Simulation summary

CdPtGe2O4 (No. 8) was studied in rev-vdW-DF2, where its formation energy equals -0.90 eV per atom.
MgSiN2 (No. 156) was studied in PET-OMat-S+D3(BJ) (machine-learned potential), where its formation energy equals -1.00 eV per atom.